formula & space group & case & method & remark & result \\
\hline
Y5InAl2 & Fmmm & neutral Y vacancy (9-fold site), 32-atom cell, from the pure elements & LDA & doubtful: it includes the strain energy of another functional's geometry & energy of formation 2.60 eV \\
K$_2$PtH$_4$(100) slab & #136 & 8.3 Å film & MS2 & - & valence band maximum below the vacuum level 4.65 eV \\
Na2H4AlO4Cl & P4/nmm & neutral Cl interstitial, 48-atom cell & r²SCAN & - & net spin magnetisation per cell 1 μ_B; largest local spin magnetic moment μ$_{spin}$ 0.359 μ_B \\
Nb$_3$Rh & #123 & titanium-on-niobium substitution ($\mathrm{Ti_{Nb}}$) (next to 8 Nb), 1 in 24 & HSE06 & - & electronic density of states near the Fermi level (within about 0.4 eV) 0.672 states/eV per atom \\
Heusler MnRu$_2$Ga(110) slab & - & 8.4 Å film & PBEsol & not the ground state & magnetic moment 0.59 μB per atom \\
1T-hafnium(IV) telluride & #164 & tin-on-tellurium substitution ($\mathrm{Sn_{Te}}$), 1 in 18 & HSE06+D3(BJ) & - & electronic density of states near the Fermi level (within about 0.4 eV) 0.245 states/eV per atom \\
BaAgSi(001) slab & #198 & 13.6 Å film & LDA & - & work function 3.50 eV \\
BaTiAs$_2$O$_8$ & #147 & chlorine-on-oxygen substitution ($\mathrm{Cl_{O}}$) (4-fold site), 1 in 24 & PBEsol+SOC & - & net spin magnetisation per cell 1 μ_B; largest local spin magnetic moment μ$_{spin}$ 0.216 μ_B; magnitude of the largest atomic orbital magnetic moment 0.001 μ_B \\
TiCoAl(10$\bar{1}$0) slab & #189 & 13.9 Å film & PBEsol & - & work function 4.45 eV \\
MnPt$_5$P & #123 & cobalt-on-platinum substitution ($\mathrm{Co_{Pt}}$) (11-fold site), 1 in 20 & HSE06 & - & electronic density of states near the Fermi level (within about 0.4 eV) 0.265 states/eV per atom; spin polarization around the Fermi energy 11.98 %; net spin magnetisation per cell 21.5 μ_B; largest local spin magnetic moment μ$_{spin}$ 4.466 μ_B \\
Mo$_5$Sb$_4$ & #87 & silicon-on-antimony substitution ($\mathrm{Si_{Sb}}$), 1 in 12 & PET-MAD-S 1.6 (machine-learned potential) & - & substitution energy -0.38 eV \\
ZrTiS$_4$ & #10 & isolated sheet, 2 layers & BEEF-vdW & - & E$_{vac}$ − E$_{CBM}$ 5.99 eV \\
Ti$_2$MoAl$_5$ & #123 & neutral titanium-on-aluminum antisite defect ($\mathrm{Ti_{Al}}$) (next to 8 Al and 4 Mo), 32-atom cell & HISS & - & electronic density of states near the Fermi level (within about 0.4 eV) 0.320 states/eV per atom \\
PdInPb & #46 & - & r²SCAN & - & volume 21.8 Å3/atom \\
CsI$_2$ & #12 & - & r²SCAN+D3(BJ)-ATM+SOC & - & volume 56.4 Å3/atom \\
Li$_4$NpO$_5$ & #87 & neutral hydrogen interstitial ($\mathrm{H_{i}}$), 30-atom cell & HISS & - & calculated E$_{gap}$ (HOMO-LUMO) 3.561 eV; net spin magnetisation per cell 4 μ_B; largest local spin magnetic moment μ$_{spin}$ 1.697 μ_B \\